When an In atom (bonded to 6 O at 2.12 to 2.35 Å) in amorphous In-Zn oxide (In:Zn = 1:3) (defect-free, quenched sample 4) is calculated with HSE06 on r²SCAN geometries (remark: such values missed their lab check, which had only other elements; a learned potential made the glass; the sign means little, as η is near 1), the ¹¹⁵In NMR quadrupolar coupling parameter C_Q is 142 MHz.
When a trivalent silicon center (three Si-Si back bonds) plus added hydrogen near the (001) Si/SiO2 boundary (0.8 angstroms inside the silicon from interface 2) is calculated with DFT-r2SCAN (remark: one site in one model; shallow levels aren't counted; a lower structure may be missing), the defect charge stable across the Si bandgap is 0.00 e.
We ran RPBE//rev-vdW-DF2 on adsorbed TaBr5 on Al-terminated Al3Ta(110) (remark: the same calculation in rev-vdW-DF2 missed its lab check on binding energies) and found that its harmonic-oscillator adsorption free energy at 10 Pa, 200 °C is 0.46 eV, its harmonic-oscillator adsorption free energy at 10 Pa, 300 °C is 0.73 eV and its harmonic-oscillator adsorption free energy at 10 Pa, 400 °C is 1.00 eV.
When an adlayer of atomic O on Ru(10-15) (1.35 nm² cell) is calculated with r²SCAN+rVV10//rev-vdW-DF2, the ΔEf per adsorbate at 0.7 nm^-2 vs. O2(g), mean is -3.31 eV, the ΔEf per adsorbate at 3.0 nm^-2 vs. O2(g), mean is -3.21 eV, the ΔEf per adsorbate at 5.9 nm^-2 vs. O2(g), mean is -2.90 eV, the ΔEf per adsorbate at 8.9 nm^-2 vs. O2(g), mean is -2.67 eV, the ΔEf per adsorbate at 11.8 nm^-2 vs. O2(g), mean is -2.51 eV and the ΔEf per adsorbate at 13.3 nm^-2 vs. O2(g), mean is -2.40 eV.
When Hf_W point defect in suspended monolayer 2H-WS2 is calculated with r²SCAN+rVV10 (remark: a lower bound, as the guest's own compounds aren't counted; not checked against measurements), the E_f(q = 0), W-rich, μ_Hf = μ(hcp Hf) is -0.60 eV and the E_f(q = 0), S-rich, μ_Hf = μ(hcp Hf) is -3.15 eV.
We ran r²SCAN+rVV10 on Al/1H-WS2 free-standing monolayer with one S2 double vacancy, both S atoms of a column removed (one Al atom) (at its adsorption site) and found that its Bader partial charge of aluminum is 0.97 e, its μ_Al (Hirshfeld) is 0.93 Bohr magnetons, its spin moment of the whole cell (N↑ − N↓) is 3 Bohr magnetons and its shortest Al-W distance is 2.71 angstrom.
We ran r²SCAN+rVV10 on the reaction Sn* + TiF4(g) → [1 Ti in Sn's place]* + SnF4(g) at a top Sn atom (originally bonded to 5 O) on SnO2 (rutile, P4₂/mnm, clean (110) surface) (surface area of 1.29 nm² per cell) (remark: not checked against measurements; sensitive to the slab's thickness) and found that its conversion energy ΔE_conv is 1.77 eV.
We ran BEEF-vdW on rescaled rev-vdW-DF2 geometries on B_Al in CoAl(110) (Al/Co-terminated, site depth 4.1 Å) (remark: the same calculation in rev-vdW-DF2 missed its lab check on pure metals) and found that its substitution energy of B for Al (B referenced to gas-phase BH3 minus 3/2 H2, Al to solid Al) is 1.08 eV.
When Li at an interstitial site (Li_i) in cubic carbon (Fd-3m) (charge state -1, free-carrier scattering neglected, defect concentration 1 × 10²⁰ cm⁻³, T = 300 K, RTA) is calculated with r²SCAN + T-matrix and Boltzmann transport (remark: this method missed its lab check on dopants that give free carriers), the frequency at which the cumulative κL reaches 50% of its total is 6.3 THz and the phonon MFP Λ at κ_cum/κL = 50% is 1400 nm.
We ran r²SCAN with semicore states on a Zn atom (bonded to 4 O at 1.91 to 2.28 Å) in In-Zn-O in the amorphous phase (In:Zn at. ratio 1:2) (no defects, quench #1) (remark: such values missed their lab check; a learned potential made the glass) and found that its QCC C_Q for Zn-67 is 53.6 MHz.
We ran PBE0-D3(BJ)//ωB97X-D3(BJ) on the gas-phase ion-pair formation e⁻ + TiCpF → TiCp⁺ + F⁻ + e⁻ (remark: not checked against measurements) and found that its thermodynamic energy threshold E_thr at 0 K is 8.88 eV.
We ran ωB97X-D3(BJ) on the gas-phase ligand exchange TiI4 + SiH(CH3)3 → TiHI3 + SiI(CH3)3 and found that its Ti–I bond distance (reacting bond, first reactant) is 2.49 angstrom, its Mayer bond order of the first reactant's reacting titanium–iodine bond is 1.33, its q_Hirshfeld(Ti) in the first reactant is 0.17 e, its reacting Si-H bond distance in reactant 2 is 1.49 angstrom, its Si-H Mayer BO (reacting bond, reactant 2) is 0.94 and its silicon partial charge in reactant 2 (Hirshfeld scheme) is 0.36 e.